According to HSE06 ΔSCF on r2SCAN+rVV10 geometries, a surface Si atom (bonded to Cl and 3 Si; 1.9 Å below the adsorbate-free surface's top heavy atom; one of 2 alike) beside reacted GaEt3 (split into C4H10ClGa (with Cl from the slab, with no bond to the surface) and C2H5 (on Si)) on Cl-terminated Si(100)-(2×1) (one Cl per dimer atom) (adsorbed at an areal density of 0.85/nm²) (remark: its lab check passed, but had no case like this; other products may be lower) has a Si 2p3/2 core ionization energy (relative to the vacuum level of the surface with no adsorbate, calibrated using one experimental peak) of 105.95 eV and a Si 2p3/2 CLS relative to the substrate component of 0.88 eV.
At the HSE06 ΔSCF on r2SCAN+rVV10 geometries level, a surface Si atom (bonded to 4 O, and to N of the adsorbate; 1.5 Å below the adsorbate-free surface's top heavy atom) beside intact adsorbed NH3 on dried amorphous SiO2, with strained, exposed Si and 1.4 free OH per nm² (coverage 0.69 per nm²) (remark: its lab check passed, but had no case like this; one small patch, and a learned potential made the glass; the surface is metastable, as it has a lower form) shows a Si 2p3/2 core ionization energy (relative to the vacuum level of the surface with no adsorbate, calibrated using one experimental peak) of 109.51 eV and a Si 2p3/2 CLS relative to the substrate component of 0.66 eV.